Computed values

With HSE, we obtain for a technetium-on-titanium substitution (Tc_Ti) in rutile (TiO2) (charge +2, spin 1/2, about C2 symmetry, nucleus: Ti with 6 O at 1.87 to 2.04 Å, 3.04 Å from the atom with the most spin, mean of 2 alike) (remark: hardly checked against measurements for such a metal) a ⁴⁷Ti Fermi contact term a_iso of -11.0 MHz and a dipolar hyperfine constant T for ⁴⁷Ti (A∥ = a_iso + 2T) of -1.10 MHz.
With DD-PBE0 on HSE06 geometries, we obtain for a phosphorus-on-silicon substitution complexed with a titanium-on-hafnium substitution (P_Si–Ti_Hf) in zircon-type HfSiO4 (charge 0, spin 1/2, about C2v symmetry, nucleus: Ti with 8 O at 2.08 to 2.63 Å, part of the defect and with the most spin) (remark: transition-metal guests' couplings missed their lab check; much of the isotropic part may be the PAW potential's error; the orbital term is left out, and may be large) a ⁴⁷Ti Fermi contact term a_iso of 49.3 MHz.
Calculations on a tungsten-on-titanium substitution (W_Ti) in antiferrodistortive TiSrO3 (charge +1, spin 1/2, about C1 symmetry, nucleus: Ti with 6 O at 1.88 to 2.02 Å, 3.92 Å from the atom with the most spin) with r²SCAN on HSE06 geometries (remark: hardly checked against measurements for such a metal; much of the isotropic part may be the PAW potential's error; some of the distortion may be the host's own; the orbital term is left out, and may be large; in a test radical the isotropic part was over 25% off the all-electron value) yield a ⁴⁷Ti Fermi contact term a_iso of 2.35 MHz.
With PBEsol on HSE06 geometries, we obtain for a fluorine-on-oxygen substitution complexed with a titanium-on-hafnium substitution (F_O–Ti_Hf) in ferroelectric orthorhombic HfO2 (charge 0, spin 1/2, on the O site with 3 Hf at a mean 2.10 Å, about C1 symmetry, nucleus: Ti with 6 O at 2.04 to 2.39 Å and 1 F at 2.15 Å, part of the defect and with the most spin) (remark: transition-metal guests' couplings missed their lab check; much of the isotropic part may be the PAW potential's error; the electron may be partly the host's own; the orbital term is left out, and may be large) a ⁴⁷Ti Fermi contact term a_iso of 36.5 MHz.